Calculated properties

Q: What does r2SCAN+D3(BJ)-ATM give for the neutral point defect Cl_i in AlSCl (space group P21/m, #11) (48-atom supercell, referenced to the pure elements)?
A: The formation energy is 1.48 eV.

Task: estimate the HSE06 hybrid DFT result for the neutral point defect H_i in CaYPd6 (space group P-6m2, #187) (24-atom supercell, referenced to the pure elements) (remark: doubtful: it includes the strain energy of another functional's geometry).
Answer: formation energy -0.62 eV

Task: estimate the PET-MAD-S 1.6 (machine-learned potential) result for the neutral point defect V_Ba in BaRh2Zn2 (space group I4/mmm, #139) (25-atom supercell, referenced to the pure elements).
Answer: formation energy 3.21 eV

Q: What does DFT (PBEsol) give for the neutral point defect V_Zn (site 2 of 3) in Zn6S5Te (space group C2, #5) (36-atom supercell, referenced to the pure elements)?
A: The formation energy is 3.60 eV.

Q: What does r2SCAN+rVV10 give for a neutral La vacancy in MgLa2Ni3Sb4 (space group P-4m2) (30-atom cell, from the pure elements)?
A: The formation energy is 3.65 eV.

Q: What does DFT (PBEsol) give for the neutral point defect V_Ga (site 3 of 3) in InGa3P3As (space group Pm, #6) (32-atom supercell, referenced to the pure elements)?
A: The formation energy is 3.78 eV.

Q: What does HSE06 hybrid DFT give for the neutral point defect V_Si (next to 4 Ni and 6 Si) in TiNiSi4 (space group C2/m, #12) (36-atom supercell, referenced to the pure elements) (remark: doubtful: it includes the strain energy of another functional's geometry)?
A: The formation energy is 0.92 eV.

Task: estimate the mBEEF result for the neutral point defect Pt_Al (next to 5 Al, 4 Ni and 4 Pt) in Co2PtNi2Al5 (space group P4mm, #99) (40-atom supercell, referenced to the pure elements) (remark: doubtful: it includes the strain energy of another functional's geometry).
Answer: formation energy 0.92 eV

Q: What does HSE06 hybrid DFT give for the neutral point defect V_Sc in Sc2Zn2Sn (space group P4/mbm, #127) (30-atom supercell, referenced to the pure elements) (remark: doubtful: it includes the strain energy of another functional's geometry)?
A: The formation energy is 3.12 eV.

Task: estimate the r2SCAN+D3(BJ) result for a neutral Hg vacancy (site 1 of 2) in Hg2Zn5S6Te (space group R3m) (42-atom cell, from the pure elements) (remark: doubtful: it includes the strain energy of another functional's geometry).
Answer: formation energy 2.03 eV

Q: What does HSE06 hybrid DFT give for the neutral point defect V_O (4-fold site) in MnPt3O6 (space group Cmmm, #65) (30-atom supercell, referenced to the pure elements) (remark: not the ground state; doubtful: it includes the strain energy of another functional's geometry)?
A: The formation energy is 3.18 eV.

Task: estimate the r2SCAN meta-GGA result for a neutral Ge vacancy (site 2 of 3) in SrGe2 (space group Pnma) (24-atom cell, Ge-rich).
Answer: formation energy 1.13 eV